DFT results

Formula & Case & Method & Remark & Result \\
\hline
a-InGaZnO (In:Ga:Zn = 2:1:2) & Zn atom (bonded to 4 O; 2.53 Å from the defect) at interstitial H (charge -1; as a hydroxyl; nearest metals Zn at 2.5 Å, In at 2.8 Å, In at 3.0 Å, In at 3.1 Å and Zn at 3.2 Å) & LAK on r2SCAN geometries & such values missed their lab check; a learned potential made the glass; metals trap two of the electrons, and in HSE06 such forms are almost never as stable as charge +1 & QCC C_Q for Zn-67 -22.1 MHz \\
amorphous In-Ga-O with In:Ga = 1:1 & Ga atom (with a share of the trapped electrons; neighbours O at 1.84, 1.94 and 2.02 Å; nearest metal In at 2.79 Å; 4.09 Å from the defect) at an O vacancy holding one H (charge -1; as H on metal; the missing O was bonded to 1 In and 2 Ga; nearest metals Ga at 1.7 Å, In at 2.0 Å, Ga at 3.0 Å, Ga at 3.5 Å and Ga at 3.5 Å) & r²SCAN & not checked against measurements; a learned potential made the glass; it may ionize in a larger cell; metals trap two of the electrons, and in HSE06 such forms are almost never as stable as charge +1; includes a lasting rearrangement of the glass; without the cell's charged background, about 0.2 eV higher per unit of positive charge; with the core hole its sign may differ & Ga 1s XPS binding energy shift (initial-state approximation) referenced to the mean of all Ga sites in the defect-free film -0.12 eV; defect-induced initial-state shift in the Ga 1s binding energy of the same atom -0.31 eV \\
N$_{2}$H$_{4}$ adsorbed on the clean La$_{2}$O$_{3}$(0001) surface of the hexagonal phase & coverage 0.83 per nm², intact & r2SCAN+rVV10 & - & distortion energy of the surface on adsorption 0.04 eV; distortion energy of the adsorbate, E$_{dist}$,ads 0.01 eV; adsorbate-surface interaction energy E$_{int}$ at the adsorbed geometry -0.91 eV; E$_{ads}$,nl (nonlocal dispersion part of the adsorption energy) -0.17 eV; ΔZPVE upon adsorption 0.06 eV; highest-frequency harmonic mode of the adsorbate 3535 cm⁻¹ \\
Co solute at the Rh(111)∥bcc-Ta(110) CSL interface & one solute atom per 0.75 nm², matched at 6:5 surface cells, rotated by 19.5°, Ta strained by -0.4% and -2.4% & r²SCAN & not checked against measurements; an idealized interface, with no sites tried inside the Ta; the host has moments that may be an artifact; the conductor would break within itself first & solute free-surface segregation energy, Rh fracture surface vs bulk Rh substitutional site (negative if favourable) -0.25 eV \\